Calculated properties

Calculations on the chlorine-on-oxygen substitutional defect in InGaZnO4 (amorphous, low density, 5.24 g/cm³) (O site, d(Ga–O) = 1.82, 1.89 Å and d(Zn–O) = 2.03 Å in the defect-free cell) with HISS (remark: a learned potential made the glass; not checked against measurements; one site in one model) yield a transition level (1+/1-) below Ec of -0.10 eV. With r²SCAN+rVV10 + SOC, we obtain for V_N–C_B pair in isolated 1L h-BN (remark: the conduction band edge is a weakly bound state; an unsure charge correction; such values missed their lab check) a double acceptor level (1-/2-) below Ec of -0.42 eV.